DFT results

formula; space group; case; method; remark; result; experiment
TaW3Si8; I4/mmm; +2% uniaxial strain along [001]; PBEsol; -; electronic density of states near the Fermi level (within about 0.4 eV) 0.238 states/eV per atom; -
TiMoSe2Te2; Pm, No. 6; at p = 0.5 GPa; PBE+D3(BJ); -; electronic density of states near the Fermi level (within about 0.4 eV) 0.636 states/eV per atom; -
Mo3ReS8; P-6m2; -; GFN1-xTB (tight binding); doubtful: it relaxed to a cell whose proportions differ from the given one's by over 8%; electronic density of states near the Fermi level (within about 0.4 eV) 0.203 states/eV per atom; -
TiFe6Si6; Cmmm, No. 65; -; PBE; doubtful; "electronic density of states near the Fermi level (within about 0.4 eV) 0.834 states/eV per atom; largest local magnetic moment (spin contribution) 1.379 Bohr magnetons"; -
L12 Pt3Mn; Pm-3m; spins ferromagnetic; revPBE; -; "electronic density of states near the Fermi level (within about 0.4 eV) 0.805 states/eV per atom; spin polarisation in the vicinity of the Fermi level 27.71 %; largest local magnetic moment (spin contribution) 3.864 Bohr magnetons"; Pt3Mn (Pm-3m): ordered moment 3.72 μB (for Mn, Mn site, incompletely ordered alloy, polarized neutron diffraction)
Be12V; I4/mmm, No. 139; +1% biaxial strain in (001), no Poisson relaxation; LDA; -; "electronic density of states near the Fermi level (within about 0.4 eV) 0.246 states/eV per atom; largest local magnetic moment (spin contribution) 0.001 Bohr magnetons"; -
Na2V3S6Te; P-62m, No. 189; -; PBEsol; doubtful: the average over energy may be far from the value at the Fermi level itself, and can even change the other way; electronic density of states near the Fermi level (within about 0.4 eV) 0.401 states/eV per atom; -
ScBa2Cu3O7; Pmmm; -; rev-vdW-DF2; doubtful; electronic density of states near the Fermi level (within about 0.4 eV) 0.246 states/eV per atom; -
CoNi3Si8; Cmmm, No. 65; strained +6.75% in shear between [100] and [001]; PBEsol; -; "electronic density of states near the Fermi level (within about 0.4 eV) 0.203 states/eV per atom; E_strained − E_unstrained 8.801 meV/atom; shearing stress 3.216 GPa"; -
In3Al3N4As2; P3m1, No. 156; biaxial ε_∥ = -1.5%, (0001) plane; r2SCAN; -; "electronic density of states near the Fermi level (within about 0.4 eV) 0.060 states/eV per atom; E_strained − E_unstrained 5.577 meV/atom; avg. in-plane stress (+ = tension) -3.360 GPa"; -
TiCr2NbO8; Cmmm; -; r2SCAN; -; "electronic density of states near the Fermi level (within about 0.4 eV) 0.212 states/eV per atom; spin polarisation in the vicinity of the Fermi level 100 %; largest local magnetic moment (spin contribution) 2.103 Bohr magnetons"; -
ReMo3S4Se4; Pm, No. 6; -; vdW-DF-cx; -; electronic density of states near the Fermi level (within about 0.4 eV) 0.271 states/eV per atom; -
In3B5N8; P3m1, No. 156; -; PBE+D3(BJ); -; electronic density of states near the Fermi level (within about 0.4 eV) 0.265 states/eV per atom; -
AsAl3B2N6; P3m1, No. 156; at p = 1.5 GPa; rev-vdW-DF2; doubtful; electronic density of states near the Fermi level (within about 0.4 eV) 0.231 states/eV per atom; -
TaNb2N3; Pmn21, No. 31; biaxial ε_∥ = +1.6%, (001) plane; r2SCAN; -; "electronic density of states near the Fermi level (within about 0.4 eV) 0.074 states/eV per atom; E_strained − E_unstrained 12.95 meV/atom; avg. in-plane stress (+ = tension) 11.71 GPa"; -
ZrNb3O8; C222, No. 21; -; PBE; -; electronic density of states near the Fermi level (within about 0.4 eV) 0.383 states/eV per atom; -